{"compound": "beta-Ga2O3", "space_group": "C2/m", "system": "Ca on Ga's site next to a vacancy of O, on the Ga site with 4 O neighbours at a mean 1.84 Å and the O site with 3 Ga neighbours at a mean 1.91 Å, net spin 2 μB at charge +3 and 1 μB at charge +2", "method": "HISS", "remark": "such barriers missed their lab check, and real ones can be far lower", "Marcus barrier height for electron trapping at the defect with charge +3 [eV]": 1.46}
{"compound": "α-quartz GeO2", "space_group": "P3121", "system": "Mg on Ge's site, net spin 0 μB at charge 0 and 1 μB at charge -1, in a metastable form at charge -1", "method": "HISS", "remark": "it has rearranged away from the named sites; one vibration describes it poorly; from an extrapolated curve; such barriers missed their lab check, and real ones can be far lower", "Marcus barrier height for electron trapping at the defect with charge 0 [eV]": 0.36, "hole capture barrier from Marcus theory (initial charge state -1) [eV]": 1.33}
{"compound": "MgO", "system": "Fe atom occupying a Mg lattice site, net magnetization 5 μB (q = +1), 4 μB (q = 0)", "method": "HSE06 hybrid DFT", "remark": "the carrier changes its orbital on the way; such barriers missed their lab check, and real ones can be far lower", "Marcus barrier height for electron trapping at the defect with charge +1 [eV]": 1.11, "classical barrier to hole trapping by the defect in charge state 0, from configuration-coordinate curves [eV]": 0.71, "hole capture barrier from Marcus theory (initial charge state 0) [eV]": 0.63}
{"compound": "Si", "system": "complex of a substitutional Zn dopant and a substitutional Zn dopant, net magnetization 1 μB (q = -1), 0 μB (q = -2)", "method": "DD-r2SCAN", "remark": "other motions may carry the capture; such barriers missed their lab check, and real ones can be far lower", "hole capture barrier from Marcus theory (initial charge state -2) [eV]": 1.61}